First-principles data

r2SCAN+rVV10 predicts that Ruddlesden-Popper Sr5Ti4O13 with Sr-site Ca substitution (x = 2/2 per formula unit) (lowest arrangement found, stress-free, space group Cc) (remark: not checked against measurements) has an O character of the VBM of 0.98 and a Ti character of the CBM of 0.95.

r2SCAN+rVV10 predicts that rutile TiO2 with 4 P for Ti and 1 Ti vacancy in 16 formula units (lowest arrangement found, stress-free, space group P1) (remark: not checked against measurements; the rutile cell can't hold a distortion that may lower it) has an O character of the VBM of 0.97, a Ti character of the CBM of 0.94 and an O character of the CBM of 0.06.

r2SCAN+rVV10 predicts that Ruddlesden-Popper Sr5Ti4O13 with Sr-site Ba substitution (x = 1/2 per formula unit) (stress-free, space group Amm2) (remark: not checked against measurements; its symmetry isn't settled) has an O character of the VBM of 0.99 and a Ti character of the CBM of 0.95.

r2SCAN+rVV10 gives perovskite SrTiO3 with 2 Na for Sr and 2 Ta for Ti in 8 formula units (one quasi-random cell, stress-free, space group Cm) (remark: not checked against measurements) an O character of the VBM of 0.98, a Ti character of the CBM of 0.80, a Ta character of the CBM of 0.12 and an O character of the CBM of 0.06.